{"compound": "4H-CdBr2(0001) [4H polytype]/trigonal PtS2(0001)", "method": "r2SCAN+rVV10", "work of separation [J/m²]": 0.209, "shortest interatomic distance across the interface [Å]": 3.47, "interfacial dipole [eV]": -0.146}
{"compound": "cubic RbH(110)/monoclinic InGa3N4(010) [wurtzite (11-20)]", "method": "r2SCAN+rVV10", "work of separation [J/m²]": 1.25, "shortest interatomic distance across the interface [Å]": 1.62, "interfacial dipole [eV]": -3.12}
{"compound": "P63/mmc Ho(10-10) on Fm-3m LiF(100)", "method": "r2SCAN+rVV10", "remark": "this method failed a lab check: work of separation", "work of separation [J/m²]": 0.540}
{"compound": "cubic SrTiO3(110)/tetragonal AlGaAs2(100) [zincblende (110)]", "method": "r2SCAN+rVV10", "work of separation [J/m²]": 1.72, "shortest interatomic distance across the interface [Å]": 1.81, "interfacial dipole [eV]": -1.64}
{"compound": "B1 MgO(100)/rhombohedral KHoS2(10-14)", "method": "r2SCAN+rVV10", "work of separation [J/m²]": 0.359, "shortest interatomic distance across the interface [Å]": 2.84, "interfacial dipole [eV]": 0.321}
{"compound": "cubic Ir(100)/B1 LiF(100)", "method": "r2SCAN+rVV10", "remark": "this method failed a lab check: work of separation", "work of separation [J/m²]": 0.597}
{"compound": "P21/c LaTaO4(001) on Fm-3m KCl(110)", "method": "r2SCAN+rVV10", "work of separation [J/m²]": 0.537, "shortest interatomic distance across the interface [Å]": 2.57, "interfacial dipole [eV]": 0.508}
{"compound": "cubic CaS(100)/orthorhombic Sr2Nb2O7(010)", "method": "r2SCAN+rVV10", "work of separation [J/m²]": 0.560, "shortest interatomic distance across the interface [Å]": 2.38, "interfacial dipole [eV]": 0.0262}
{"compound": "P42/mnm SnO2(100) on Immm Rb2PtS2(001)", "method": "r2SCAN+rVV10", "work of separation [J/m²]": 0.713, "shortest interatomic distance across the interface [Å]": 2.72, "interfacial dipole [eV]": 3.91}
{"compound": "cubic NaCl(100)/tetragonal NdOBr(001), lattice match 2", "method": "r2SCAN+rVV10", "work of separation [J/m²]": 0.162, "shortest interatomic distance across the interface [Å]": 3.47, "interfacial dipole [eV]": 0.0685}
{"compound": "N-terminated TaN(11−21) (ε-TaN structure)–Cr(110) interface", "method": "r2SCAN+rVV10", "work of separation [J/m²]": 3.66, "interfacial work of adhesion (bounded above by 2γ of the metal) [J/m²]": 3.66, "θc [degrees]": 80.4, "interfacial distance [Å]": 0.920}
{"compound": "C2/m Nb2Se(001) on P63/mmc Re(10-10)", "method": "r2SCAN+rVV10", "work of separation [J/m²]": 2.59, "shortest interatomic distance across the interface [Å]": 2.56, "work function difference (film minus the substrate) [eV]": -1.13}